Within DFT (PBEsol), Hg$_4$CdSSe$_4$ (space group I$\bar{4}$m2, tetragonal) is found to have a mean atomic volume of 28.0 A^3/atom.

Within N12, Tl$_2$MgCaBr$_3$Cl$_3$ (space group P1, triclinic) (remark: doubtful: the cells may differ in a second way, such as a distortion that only some of them made, so their differences needn't come from the stated change) is found to have an average high-frequency dielectric constant of 3.741.

CrSbF$_6$ (space group R$\bar{3}$, rhombohedral) was studied in HSE06 hybrid DFT (remark: doubtful: two programs disagree under PBEsol), where its unit-cell parameter a equals 5.656 Å.

Within CAM-B3LYP, Rb$_2$CsAsF$_6$ (space group R3, rhombohedral) (lattice parameters set to CsRb$_2$SbF$_6$ values) (remark: without LO-TO splitting) is found to have a top zone-centre optical mode of 522 cm⁻¹.